Computed values

Calculations on the aqueous cleavage of the Si-N bond of Si(OH)2-NH in the ring Si(OH)2NH(SiH2NH)2 (a cluster model of silicon nitride) by HF with H3O⁺ (3 further explicit waters, etchant at 1 mol/L, its parts already together, associative path) with ωB97M-V/C-PCM//B3LYP-D4 (remark: this method missed its lab check; the change with temperature is unreliable; ωB97M-V's Si-N barriers are far below those from measured etch rates) yield a lg(k/s⁻¹) per bond from Eyring theory at 80 °C and c(preassociated etchant) = 1 mol/L of 9.3. With r2SCAN-D4/SMD//B3LYP-D4, we obtain for the aqueous cleavage of the Ga-N bond of Ga(OH)2(H2O)-NHGa(OH)2(H2O) (a cluster model of GaN) by HF2⁻ (3 further explicit waters, etchant at 1 mol/L, a path on which the metal first binds the new group) (remark: this method missed its lab check; the change with temperature is unreliable; the metal has fewer neighbors than in many solids, so may react far more easily than its film; the metal may hold too few waters; ωB97M-V's barriers on metals are below measured ones; forms with a further bridge, which can be much lower, were left out) a base-10 logarithm of the per-bond Eyring rate in s⁻¹ at 80 °C and an etchant concentration of 1 mol L⁻¹ of 4.1.